Simulation summary

Calculations on polar orthorhombic (Pca21) ZrO2 with uncompensated vacancies on 1.56% of the O sites ((111) film at 0% biaxial strain, Zr32O63 cell, uniform polarization reversal with the polar and spacer layers swapping roles) with PBEsol (remark: not checked against measurements) yield a polarisation switching barrier of 41.7 meV per formula unit, a relative energy of the reversed state (initial state = 0, dopants not redistributed) of 7.0 meV per formula unit and a P_s along c (ΔP/2) of 55.2 μC cm⁻². With binary-encounter-Bethe (BEB) theory on G0W0 levels//ωB97X-D3(BJ), we obtain for gaseous Se(OH) (name: hydroxoselenium) (remark: not checked against measurements) a k_iz (Maxwellian, T_e = 2 eV) of 2.9e-16 m³/s, a k_iz (Maxwellian, T_e = 3 eV) of 2e-15 m³/s, a k_iz (Maxwellian, T_e = 5 eV) of 1.1e-14 m³/s and a k_iz (Maxwellian, T_e = 10 eV) of 4.9e-14 m³/s. With r2SCAN on HSE06 geometries, we obtain for an Y atom occupying an Al lattice site next to a Li atom occupying an Al lattice site in Al1 N1 (charge -1, spin 1/2, about Cs symmetry, nucleus: N with 3 Al at 1.82 to 1.84 Å and 1 Li at 1.95 Å, 3.08 Å from the atom with the most spin, mean of 2 alike) (remark: the sign means little, as η is near 1) a C_Q(¹⁴N) of -0.46 MHz. Calculations on layered hexagonal (held flat) GaN with Ca on 33.3% of the cation sites and Nb on 16.7% of the cation sites (stress-free, one quasi-random Ga24Ca16Nb8N48 cell) with r2SCAN+rVV10 (remark: not checked against measurements) yield an a of 3.672 Å and a c-axis lattice parameter of 4.523 Å. With binary-encounter-Bethe (BEB) theory on G0W0 levels//ωB97X-D3(BJ), we obtain for gaseous Sc(OH)3 (name: trihydroxoscandium) (remark: not checked against measurements) a total electron-impact ionization cross section at the peak of 10.2 Å² and a peak position of the electron-impact ionization cross section of 88 eV. Calculations on [Co(C10H13N2O8)(H2O)]- in aqueous media (distorted octahedral, quartet, ligand bound by 2 amine N and 3 carboxyl O, protonated at carboxyl O; ligand, in any protonation state: ethylenediaminetetraacetate) with B3LYP-D4/C-PCM with no outer waters yield a bond length r(O-H) at the H bearing the most positive charge of 0.977 Å, a ZPE correction of 721.5 kJ mol⁻¹ and a number of atoms coordinated to Co of 6. Calculations on Pb single atom on freestanding graphene with a one-hexagon pore whose 6 edge atoms are singly passivated by F with rev-vdW-DF2 on r2SCAN+rVV10 geometries (remark: not checked against measurements; a trap on the path costs more to leave) yield a through-sheet diffusion barrier from where the atom lands of 0.81 eV. With r2SCAN ΔSCF on r2SCAN+rVV10 geometries, we obtain for a surface N atom (bonded to 5 Ta, and to Mo of the adsorbate; 0.6 Å below the adsorbate-free surface's top heavy atom) beside intact adsorbed MoOCl4 on bare cubic TaN(100), distorted (coverage 0.65 per nm²) (remark: its lab check passed, but had no case like this; the thin slab distorts; the surface is metastable, as it has a lower form; partly dissociated, with a bond stretched by over 18%; the slab is probably too thin, so it may be 0.4 eV off; at best metastable, as a reacted form is lower) an E_B(N 1s) (E_F = 0, calibrated to one experimental line) of 397.87 eV, a N 1s CLS relative to the substrate component of -0.55 eV, a N 1s BE shift from the substrate line (initial-state part only) of -0.58 eV and a final-state relaxation term in BE(N 1s) − BE(substrate N 1s) of 0.03 eV. With r2SCAN, we obtain for an O atom (bonded to 2 Ga and 1 Zn; 2.34 Å from the defect) at an O vacancy (charge 0; the missing O was bonded to 1 Ga and 3 Zn; nearest metals Zn at 1.4 Å, Zn at 1.8 Å, Zn at 2.1 Å, Ga at 2.2 Å and Ga at 3.5 Å) in non-crystalline Ga-Zn oxide of metal composition Ga:Zn = 1:1 (remark: not checked against measurements; a learned potential made the glass; with the core hole its sign may differ) an initial-state O 1s core-level binding energy shift relative to the O average in the defect-free film of 0.10 eV and an initial-state O 1s core-level binding energy shift relative to the same atom in the defect-free structure of 0.63 eV. With r2SCAN+rVV10, we obtain for the etch step (*N)2(*NH)SiH + H2O(g) → (*N)(*NH)SiH(OH) + *NH (H2O breaking the Si-N back bond (to *N)) on β-Si3N4 (0001) slab, Si-H coverage 6.0 nm⁻² and NH coverage 6.0 nm⁻² (1.50 nm² cell) a highest occupied orbital energy of the initial slab on the absolute vacuum scale of -5.15 eV, a vacuum-aligned LUMO level of the starting slab of -0.63 eV and a Δμ_z per cell (surface with adsorbed products − initial surface, z pointing out of the surface) of -0.02 e Å. Calculations on Al substituting for Ru at the metastable form of the coincidence interface of RuAl(110) with O-terminated α-quartz SiO2(0001) (substituting for Ru 0.7 Å from the interface plane, one antisite atom per 1.26 nm², matched at 10:6 surface cells, rotated by 0°, SiO2 strained by 1.1% and -1%) with r2SCAN (remark: not checked against measurements; an idealized interface, with no sites tried inside the SiO2; the partner has distorted; the clean interface may be only metastable; may not be fully relaxed; the host has moments that may be an artifact; the interface was relaxed in a higher electronic state) yield an energy of the segregated solute minus that of the solute on a substitutional site in bulk RuAl of -1.43 eV. Calculations on the reaction O-H* + O-Pd(acac)* → (O)2Pd* + Hacac (later ligand exchange; following O-H* + Pd(acac)2 → O-Pd(acac)* + Hacac; the grafted Pd is bonded to one O and one OH of the surface) on amorphous SiO2 with a surface OH density of 4.1 nm⁻² (1.45 nm² cell) with HSE06-D3(BJ)//r2SCAN+rVV10 (remark: not checked against measurements; may be largely strain; one patch of a glass that a learned potential made; the initial surface has a lower form) yield an E(separated products) − E(initial state) of 3.42 eV and an energy of reaction to the adsorbed products, without desorption of 0.76 eV. Calculations on the splitting of surface-bound SiBr2I into surface-bound SiBrI and one bromine adatom on the silicon/titanium-terminated (131) face of C54 TiSi2 (a-axis shortest, c-axis longest) with harmonic transition-state theory on RPBE//rev-vdW-DF2 yield a log10 k_fwd (s⁻¹) at 200 °C of 11.0, a log10 k_fwd (s⁻¹) at 300 °C of 11.2 and a log10 k_fwd (s⁻¹) at 400 °C of 11.4. Calculations on the reaction Ir(Me-amd)(CO)2* → Ir(CH3NC(CH3)NCH2)(CO)2* + H* on Ir(111) precovered with 7.4 O per nm² (1.61 nm² cell, Me-amd: N,N'-dimethylacetamidinate) with RPBE//rev-vdW-DF2 yield an E_a,app (from the gas-phase reactant) of 0.88 eV and a coverage-induced shift of the transition-state energy from its clean-surface value, both relative to the gas phase of 1.07 eV. Calculations on a Zn atom occupying a Ga lattice site next to a Sn atom occupying an In lattice site in CuAu-I ordered In0.5Ga0.5As (P-4m2) (In and Ga in alternate (001) planes (the real alloy is mostly random), charge 0) with r2SCAN (remark: such values missed their lab check; one k-point can split like atoms by about 0.3 eV) yield an As 3d initial-state CLS (binding-energy scale, perfect-crystal reference) of one atom at a distance of 4.5 Å from the defect centre of 0.37 eV. Calculations on Co substituting for Al at the RuAl(110)/N-terminated TiN(111) coincidence interface (one solute atom per 1.64 nm², matched at 13:21 surface cells, rotated by 11.3°, TiN strained by 1.7% and -1.2%) with RPBE (remark: the same calculation in r2SCAN missed its lab check; an idealized interface, with no sites tried inside the TiN) yield a ΔW_sep per solute atom (Rice-Wang), solute on the RuAl fracture surface, negative for embrittlement of 0.12 eV. With TASK, we obtain for an O vacancy near the interface of orthorhombic HfO2(100) on amorphous SiO2 (4.6 Å into the amorphous SiO2 from interface 2, at a site bonded to 2 Si) (remark: one site in one model; one charge is only metastable; the same calculation in HSE06 missed its lab check) a CTL (+1/0) relative to the o-HfO2 VBM of -0.26 eV. With CCSD(T)//ωB97X-D3(BJ), we obtain for the gas-phase ion-pair formation e⁻ + FeCpH(CO) → FeCpH⁻ + CO⁺ + e⁻ (remark: not checked against measurements; some of this molecule's thresholds have a large triples correction) a thermochemical threshold at 0 K of 14.30 eV. With HSE06 on r2SCAN geometries, we obtain for an In atom (bonded to 6 O; to 5 O without the defect; 3.53 Å from the defect) at an O vacancy (charge 0; the missing O was bonded to 3 In and 1 Zn; nearest metals In at 1.8 Å, In at 2.0 Å, Zn at 2.5 Å, In at 2.7 Å and In at 3.5 Å) in non-crystalline In-Zn oxide of metal composition In:Zn = 1:3 (remark: such values missed their lab check, which had only other elements; a learned potential made the glass; it may ionize in a larger cell) a C_Q(¹¹⁵In) of -227 MHz. With ωB97M-V/SMD//B3LYP-D4, we obtain for Zr-N cleavage by F⁻(aq) in ZrF3-NH2 (oxidized Zr nitride surface, cluster model) (3 further explicit waters, etchant at 1 mol/L, a path on which the metal first binds the new group) (remark: this method missed its lab check; includes the metal's uptake of water; the metal may hold too few waters) a Gibbs free energy of association of the separated reactants into the reactant complex at 25 °C of -129.6 kJ mol⁻¹, a ΔG_TS1 relative to the sum of the isolated reactants (Zr–F bond making, T = 25 °C) of -105.1 kJ mol⁻¹, a free energy at 25 °C of the intermediate with the bond unbroken and a new non-aqua ligand on the metal centre, relative to the isolated reactants of -173.6 kJ mol⁻¹, a Gibbs energy at 25 °C of the second transition state, where the zirconium–nitrogen bond breaks, referenced to infinitely separated reactants of -125.9 kJ mol⁻¹ and a ΔG(separated reactants → product complex) at 25 °C of -163.6 kJ mol⁻¹. With r2SCAN+rVV10//rev-vdW-DF2, we obtain for surface decomposition of AlCl2I* to AlCl2* + I* on the Al termination of NiAl(100) (remark: the same calculation in rev-vdW-DF2 missed its lab check) a forward activation barrier from the adsorbed reactant of 0.22 eV and an E_a,app (from the gas-phase reactant) of -2.85 eV. Calculations on the band of the symmetric Ga-Cl stretch of Cl bonded to Ga (mixed with the Si-Ga stretch of Ga bonded to two Cl and Si; motion of the slab's own bonds; one mode per cell) at the reacting site after the step GaCl3(g) → GaCl2* + Cl* (at two bonded surface atoms (bare Si and bare Si)) on otherwise H-covered Si(110) (1.3 nm² cell) with PBEsol (remark: the product may have lower forms) yield an avg. bond length (stretching bonds) of 2.143 Å. Calculations on the surface reaction AlH3(N(CH3)3)(ads) → AlH3(ads) + N(CH3)3(ads) on Ni2Al3(10-11) with Al termination with optB88-vdW//rev-vdW-DF2 (remark: this method puts whole depositions too far uphill) yield a reaction energy with each species adsorbed separately of -0.01 eV. With r2SCAN, we obtain for the interstitial-substitutional C-F pair, with F replacing Ru and displaced from the ideal lattice site, in Ru (P6_3/mmc) (96-site supercell) (remark: not checked against measurements; may include binding to the vacancy beside F; the interaction reaches far, so further shells and periodic images may matter; only an order of magnitude, with no vibrational entropy) a log10 of the equilibrium association constant K = [XY]/([X][Y]) in dilute solution at 100 °C (pair and free-solute concentrations per host atom) of 12.3 and a log10 of the equilibrium association constant K = [XY]/([X][Y]) in dilute solution at 400 °C (pair and free-solute concentrations per host atom) of 7.0. With r2SCAN, we obtain for Ag at the coincidence interface of Mo(110) with Ti(0001) (one solute atom per 1.05 nm², matched at 15:14 surface cells, rotated by 0.4°, Ti strained by 1.4% and -0.6%) (remark: this method missed its lab check; an idealized interface, with no sites tried inside the Ti; the partner has distorted; a lower, rearranged form isn't counted; the host has moments that may be an artifact) a solute-induced change in the work of separation per solute atom in the Rice-Wang model, solute on the Mo side after fracture (negative = embrittling) of -0.94 eV and a solute-induced change in work of separation, with the solute on the Mo side after fracture of -0.14 J/m^2. Calculations on the removal of one surface atom as NH3(g) on GaN(0001), with NH2 on three in four of the top Ga atoms and NH3 on the rest, after adsorbing 5.7 HCl per nm² (1.05 nm² cell) with rev-vdW-DF2//r2SCAN+rVV10 (remark: not checked against measurements; a rebuilt layer, which a real surface needn't reach; an upper bound; the polar slab has an unscreened field) yield a ΔE_rem (minimum over sites found, any ligands supplied by the surface) of 1.83 eV. Calculations on an O atom (bonded to 2 In and 1 Zn; to 2 In and 2 Zn without the defect; 3.47 Å from the defect) at an O vacancy (charge +2; the missing O was bonded to 1 In and 3 Zn; nearest metals In at 1.9 Å, Zn at 2.2 Å, Zn at 2.6 Å, Zn at 3.0 Å and Zn at 3.3 Å) in non-crystalline In-Zn oxide of metal composition In:Zn = 1:1 with HSE06 on r2SCAN geometries (remark: such values missed their lab check; a learned potential made the glass; includes a lasting rearrangement of the glass) yield a ¹⁷O quadrupolar coupling constant C_Q of 5.56 MHz. With r2SCAN ΔSCF on r2SCAN+rVV10 geometries, we obtain for an O atom (in C4H10O3P; bonded to P, and to Hf of the surface) of reacted BuPO3H2 (split into C4H10O3P (on Hf) and H (on O)) on amorphous HfO2 with 6.7 OH groups/nm² (coverage 0.42 per nm²) (remark: its lab check passed, but had no case like this; one small patch, and a learned potential made the glass; other products may be lower) an O 1s binding energy (referenced to the vacuum level of the adsorbate-free surface, calibrated to one measured line) of 535.77 eV, an O 1s CLS relative to the substrate component of 1.42 eV, an O 1s BE shift from the substrate line (initial-state part only) of 0.42 eV and a final-state relaxation term in BE(O 1s) − BE(substrate O 1s) of 1.00 eV. Calculations on a freestanding 0.57 nm thick membrane with (001) surface orientation, made of P1 Ta1 (I4_1md) (4 atomic layers, unlike faces with the top one Ta-terminated, with 9 N atoms/nm² adsorbed in an ordered layer on the top face, 300 K, current along the less conductive in-plane <100> axis) with PBEsol on rescaled r2SCAN geometries (remark: not checked against measurements) yield a ballistic-limit G/W of 5.15 G₀/nm, a ballistic conductance normalised to cross-sectional area of 0.704 ×10¹⁵ S/m², a ballistic conductance per unit area relative to bulk of 13.8 and a bulk-normalized conductivity (CRTA, same τ as bulk) of 8.18. Calculations on the reaction AsH2C(CH3)3(g) → AsHC(CH3)3* + H* (dissociative adsorption; AsHC(CH3)3 goes to the Ge rest atom and H to the Ge adatom) at an adatom and the nearest rest atom (bare Ge and bare Ge) on clean Ge(111)-(2×2) with adatoms (1.66 nm² cell) with RPBE//r2SCAN+rVV10 (remark: not checked against measurements) yield an energy of adsorption before reaction, with negative values for bound states of 0.42 eV and a reaction energy from separated reactants to product of -0.16 eV. With HSE06+D3(BJ)//r2SCAN+rVV10, we obtain for a 6-atom Ag cluster on bare rutile TiO2(110) (unreacted with the surface) (remark: the same calculation in r2SCAN+rVV10 missed its lab check; the program warned about an electronic state; depends on the slab's thickness) an E(heaped or upright) − E(flat-lying) of -0.32 eV. With LDA, we obtain for ZrO2 in the tetragonal P42/nmc structure with Be replacing 3.12% of the cations, charge-balanced by vacancies on 1.56% of the O sites (clamped to the polar phase's (111) plane at -2% biaxial strain, in its own lowest orientation, one quasi-random Zr31BeO63 cell) (remark: the same calculation in r2SCAN+rVV10 missed its lab check) a relative energy with respect to the ferroelectric Pca2_1 film of -47.9 meV per formula unit.